Compound & Symmetry & System & Theory & Remark & Result \\
\hline
alpha-alumina & R$\bar{3}$c, No. 167 & complex formed by Y replacing Al and an O interstitial, charge +2, spin 1, about C1 symmetry, nucleus: O with 3 Al at 1.90 to 2.17 Å, 1 O at 2.08 Å and 1 Y at 2.35 Å, 4.87 Å from the atom with the most spin & HSE06 & - & Fermi contact hyperfine coupling a$_{iso}$ of ¹⁷O -25.6 MHz; uniaxial hyperfine constant b of the oxygen-17 nucleus (A∥ = a + 2b) -47.2 MHz; quadrupolar coupling constant χ of oxygen-17 -8.77 MHz; asymmetry parameter of the electric-field-gradient (EFG) tensor 0.41; N↑ − N↓ in the atom's Voronoi cell 0.576 electrons; N$_s$↑ − N$_s$↓ in the atom's PAW sphere 0.010 electrons \\
ordered Hf$_{0.5}$Zr$_{0.5}$O$_2$ & Pc, No. 7 & complex formed by F replacing O and Si replacing Hf, polar orthorhombic phase, Hf and Zr in alternate (001) planes, charge 0, spin 1/2, on the O site with 2 Hf and 1 Zr at a mean 2.11 Å, about C1 symmetry, nucleus: O with 1 Si at 1.70 Å and 2 Zr at 2.11 to 2.26 Å, 1.7 Å from the atom with the most spin & DD-PBE0 on HSE06 geometries & this charge is never the stable one & Fermi contact hyperfine coupling a$_{iso}$ of ¹⁷O -41.3 MHz; uniaxial hyperfine constant b of the oxygen-17 nucleus (A∥ = a + 2b) -6.09 MHz; quadrupolar coupling constant χ of oxygen-17 -3.11 MHz; N↑ − N↓ in the atom's Voronoi cell 0.040 electrons \\
m-hafnium oxide & - & complex formed by Lu replacing Hf and Zr replacing Hf, charge 0, spin 1/2, about C1 symmetry, nucleus: O with 3 Hf at 2.04 to 2.17 Å, 2.7 Å from the atom with the most spin & PBEsol on HSE06 geometries & - & Fermi contact hyperfine coupling a$_{iso}$ of ¹⁷O -6.04 MHz; uniaxial hyperfine constant b of the oxygen-17 nucleus (A∥ = a + 2b) -14.6 MHz; quadrupolar coupling constant χ of oxygen-17 -1.46 MHz; N↑ − N↓ in the atom's Voronoi cell 0.094 electrons \\
monoclinic zirconia & P2$_1$/c, No. 14 & complex formed by Ge replacing Zr and Ta replacing Zr, charge 0, spin 1/2, about C1 symmetry, nucleus: O with 3 Zr at 2.09 to 2.18 Å, 2.54 Å from the atom with the most spin & r2SCAN on HSE06 geometries & this charge is never the stable one; in a test radical the isotropic part was over 25% off the all-electron value & Fermi contact hyperfine coupling a$_{iso}$ of ¹⁷O -39.0 MHz; uniaxial hyperfine constant b of the oxygen-17 nucleus (A∥ = a + 2b) -5.60 MHz \\
hafnium silicate & I4$_1$/amd, No. 141 & Sc replacing Hf, charge 0, spin 1/2, about C1 symmetry, nucleus: O with 1 Si at 1.61 Å and 2 Hf at 2.12 to 2.26 Å, 2.63 Å from the atom with the most spin & HSE06 & a lower, rearranged state exists & Fermi contact hyperfine coupling a$_{iso}$ of ¹⁷O -2.12 MHz; uniaxial hyperfine constant b of the oxygen-17 nucleus (A∥ = a + 2b) -7.09 MHz; quadrupolar coupling constant χ of oxygen-17 -2.46 MHz; asymmetry parameter of the electric-field-gradient (EFG) tensor 0.75; N↑ − N↓ in the atom's Voronoi cell 0.038 electrons; N$_s$↑ − N$_s$↓ in the atom's PAW sphere 0.001 electrons \\
rutile (titanium dioxide) & - & Ir replacing Ti, charge 0, spin 1/2, about C2h symmetry, nucleus: O with 3 Ti at 1.95 to 1.98 Å, 4.08 Å from the atom with the most spin, mean of 4 alike & HSE06 & - & Fermi contact hyperfine coupling a$_{iso}$ of ¹⁷O -0.40 MHz; uniaxial hyperfine constant b of the oxygen-17 nucleus (A∥ = a + 2b) -0.43 MHz; quadrupolar coupling constant χ of oxygen-17 1.70 MHz; asymmetry parameter of the electric-field-gradient (EFG) tensor 0.87; N↑ − N↓ in the atom's Voronoi cell 0.002 electrons; spin-up minus spin-down p occupation in the atom's PAW sphere 0.002 electrons \\
MgO & Fm-3m & B on Mg's site next to Li on Mg's site, charge +1, spin 1/2, about Cs symmetry, nucleus: O with 5 Mg at 2.13 to 2.20 Å, with the most spin & PBEsol on HSE06 geometries & HSE06, which gave the structure, may spread the hole too far & Fermi contact hyperfine coupling a$_{iso}$ of ¹⁷O -17.6 MHz; uniaxial hyperfine constant b of the oxygen-17 nucleus (A∥ = a + 2b) -60.3 MHz; quadrupolar coupling constant χ of oxygen-17 -7.15 MHz; N↑ − N↓ in the atom's Voronoi cell 0.411 electrons \\
wurtzite aluminum nitride & - & complex formed by O replacing N and Si replacing Al, charge -1, spin 1/2, about Cs symmetry, nucleus: O with 3 Al at 1.75 to 1.82 Å, part of the defect, 2.73 Å from the atom with the most spin & r2SCAN on HSE06 geometries & in a test radical the isotropic part was over 25% off the all-electron value & Fermi contact hyperfine coupling a$_{iso}$ of ¹⁷O 6.89 MHz; uniaxial hyperfine constant b of the oxygen-17 nucleus (A∥ = a + 2b) -3.83 MHz \\